Calculated properties

DFT-r2SCAN gives Ni₅SnSi in P4/mmm a g(E_F) of 0.18 per eV per atom.